DFT results

With r2SCAN, we obtain for Al_ad on fcc Al(111) (ideal cut) (remark: not checked against measurements) a HTST prefactor of 1.9 THz and an abs(ν_imag) at the saddle point of 1.3 THz. Calculations on the Frank partial at the edge of a vacancy-type faulted loop in silicon carbide (F-43m, No. 216) (Burgers vector 1/3⟨111⟩, line along ⟨110⟩, fault plane (111), lowest core structure found, dipole array with cores 13 Å apart) with dielectric-dependent r²SCAN hybrid on r²SCAN geometries (remark: not checked against measurements; the cell has little or no gap, so it may not be converged; a split core, whose energy depends on the cell) yield an average line energy of the C- and Si-terminated dislocation cores, sum of core, elastic strain and fault terms of 2.434 eV/Å. With PBEsol + non-self-consistent spin-orbit coupling on rescaled r²SCAN geometries, we obtain for an isolated 3.11 nm thick (111) slab of iridium (Fm-3m, No. 225) (14 atomic layers, with 7.8 H atoms/nm² adsorbed in an ordered layer on the top face) a density of states at the Fermi energy per conductor atom of 0.998 states/(eV atom). Calculations on the reaction SnH2(NH3)(g) + e⁻ → SnH(NH3)(g) + H⁻(g) with B2GP-PLYP-D3(BJ)//ωB97X-D3(BJ) (remark: not checked against measurements) yield a thermodynamic energy threshold E_thr at 0 K of 2.16 eV. With HSE06 ΔSCF on r²SCAN geometries, we obtain for an O atom (neighbours In at 2.03 Å (which has 5 O), In at 2.17 Å (5 O), In at 2.36 Å (7 O), In at 2.38 Å (5 O); 1.8 Å from the defect) at an O vacancy holding one H (charge -1; as H on metal; the missing O was bonded to 3 In and 1 Zn; nearest metals In at 1.7 Å, Zn at 2.1 Å, In at 2.5 Å, In at 2.6 Å and In at 3.4 Å) in amorphous In-Ga-Zn oxide (In:Ga:Zn = 5:1:3) (remark: not checked against measurements; a learned potential made the glass; it may ionize in a larger cell; metals trap two of the electrons, and in HSE06 such forms are almost never as stable as charge +1; without the cell's charged background, about 0.2 eV higher per unit of positive charge) an O 1s XPS binding energy shift vs. the mean over O atoms in the defect-free film of -0.91 eV. With r²SCAN+rVV10//rev-vdW-DF2, we obtain for the reaction Al(CH3)* → Al* + CH3* on Al/Ni-terminated NiAl(110) precovered with 12.8 Al per nm² (0.94 nm² cell) (remark: the same calculation in rev-vdW-DF2 missed its lab check on clean surfaces' barriers; the surface itself rearranges) an E_TS − E(separately adsorbed products) of 0.28 eV. With ωB97M-V/SMD//B3LYP-D4, we obtain for the third transition state in the aqueous oxidation of the Ge-Si bond of Ge(SiH3)(OH)2-SiH3 (a cluster model of SiGe) by HO2⁻ (2 further explicit waters, etchant at 1 mol/L, multistep oxidation; at this point: Ge-Si breaks) a Wiberg bond order between the central Ge and the leaving Si of 0.32, an intrinsic atomic orbital partial charge on the central germanium atom of 0.54 e and an IAO partial charge of the leaving silicon atom of 0.87 e. Calculations on gaseous CF (name: carbon monofluoride) with ωB97M-V//ωB97X-D3(BJ) yield a carbon 2p content of the orbital vacated by vertical electron removal of 84 %, a fluorine 2p content of the orbital vacated by vertical electron removal of 13 % and an RMS radius of the orbital vacated by vertical ionization of 1.1 Å.